Simulation summary

Zn4Ga7Al (P-3m1) by r²SCAN → minimum zinc–gallium bond distance d_min 2.65 Å, minimum gallium–aluminum bond distance d_min 2.71 Å
SrMg₂In₂ (I4/mmm) by r²SCAN → shortest In–In distance 2.83 Å, minimum magnesium–indium bond distance d_min 2.94 Å, minimum strontium–indium bond distance d_min 3.61 Å
MgPd2Cu (P4/mmm) by r²SCAN → minimum magnesium–palladium bond distance d_min 2.64 Å, minimum palladium–copper bond distance d_min 2.64 Å
Tl3Sc2US6 (C2/m) by r²SCAN → minimum scandium–sulfur bond distance d_min 2.61 Å, minimum uranium–sulfur bond distance d_min 2.77 Å, minimum thallium–sulfur bond distance d_min 3.16 Å
Ni₂VAl (P4/mmm) by r²SCAN → minimum nickel–aluminum bond distance d_min 2.46 Å, minimum nickel–vanadium bond distance d_min 2.57 Å
ScHfNi2Sn2 (P3m1) by r²SCAN → minimum nickel–tin bond distance d_min 2.57 Å, minimum hafnium–nickel bond distance d_min 2.68 Å, minimum scandium–nickel bond distance d_min 2.72 Å
Li2Tl2NpTe4 (C2/m) by r²SCAN+rVV10 → minimum lithium–tellurium bond distance d_min 2.74 Å, minimum neptunium–tellurium bond distance d_min 3.07 Å, minimum thallium–tellurium bond distance d_min 3.46 Å
CsLiMg2Cl6 (C2/c) by r²SCAN+rVV10 → minimum lithium–chlorine bond distance d_min 2.32 Å, minimum magnesium–chlorine bond distance d_min 2.32 Å, minimum cesium–chlorine bond distance d_min 3.39 Å
Sr₂Mn₃(HPO₄)₂(PO₄)₂ (P2₁/c) by r²SCAN+U → minimum hydrogen–oxygen bond distance d_min 1.03 Å, minimum phosphorus–oxygen bond distance d_min 1.52 Å, minimum manganese–oxygen bond distance d_min 2.12 Å, minimum strontium–oxygen bond distance d_min 2.55 Å
Nb4Mo2Sn3C3 (C2/c) by r²SCAN → minimum molybdenum–carbon bond distance d_min 2.15 Å, minimum niobium–carbon bond distance d_min 2.19 Å, minimum molybdenum–tin bond distance d_min 2.94 Å
ZnTe₂O₅ (Pbcn) by r²SCAN → minimum tellurium–oxygen bond distance d_min 1.87 Å, minimum zinc–oxygen bond distance d_min 2.08 Å
CaZnIn₃ (I4mm) by r²SCAN → minimum zinc–indium bond distance d_min 2.57 Å, minimum calcium–zinc bond distance d_min 3.43 Å
BaRh₃GeB (Cmcm) by r²SCAN → minimum rhodium–boron bond distance d_min 2.02 Å, minimum rhodium–germanium bond distance d_min 2.47 Å, minimum barium–rhodium bond distance d_min 3.00 Å
MnNpBr₆ (R3̄) by r²SCAN+U → minimum manganese–bromine bond distance d_min 2.70 Å, minimum neptunium–bromine bond distance d_min 2.78 Å
BaAg2MgV2O8 (P-3) by r²SCAN → minimum vanadium–oxygen bond distance d_min 1.68 Å, minimum magnesium–oxygen bond distance d_min 2.08 Å, minimum silver–oxygen bond distance d_min 2.33 Å, minimum barium–oxygen bond distance d_min 2.86 Å
KMo₃O₆(PO₄)₂ (P2₁/m) by r²SCAN+U → minimum phosphorus–oxygen bond distance d_min 1.52 Å, minimum molybdenum–oxygen bond distance d_min 1.67 Å, minimum potassium–oxygen bond distance d_min 2.71 Å
Ti5Ru4Pd (P4/mmm) by r²SCAN → minimum titanium–ruthenium bond distance d_min 2.63 Å, minimum titanium–palladium bond distance d_min 2.72 Å
Sc₂HfNiIr₂Al₃ (Amm2) by r²SCAN → minimum nickel–aluminum bond distance d_min 2.44 Å, minimum iridium–aluminum bond distance d_min 2.67 Å, minimum hafnium–iridium bond distance d_min 2.71 Å, minimum scandium–iridium bond distance d_min 2.78 Å
WZnAl₂ (I4/mmm) by r²SCAN → shortest Al–Al distance 2.66 Å, minimum tungsten–zinc bond distance d_min 2.66 Å
Li₃CeY₂Te₆ (C2/m) by r²SCAN+rVV10 → minimum lithium–tellurium bond distance d_min 2.99 Å, minimum yttrium–tellurium bond distance d_min 3.08 Å, minimum cerium–tellurium bond distance d_min 3.17 Å
SnVF₄ (C2/c) by r²SCAN+U → minimum vanadium–fluorine bond distance d_min 2.07 Å, minimum tin–fluorine bond distance d_min 2.29 Å
Ce₅Al (P6/mmm) by r²SCAN → shortest Ce–Ce distance 2.93 Å, minimum cerium–aluminum bond distance d_min 3.32 Å
Cu₁₈Ga (R3̄) by r²SCAN → shortest Cu–Cu distance 2.52 Å, minimum copper–gallium bond distance d_min 2.55 Å
Pd₄CuInP (P4/mmm) by r²SCAN → minimum palladium–phosphorus bond distance d_min 2.43 Å, minimum copper–indium bond distance d_min 2.80 Å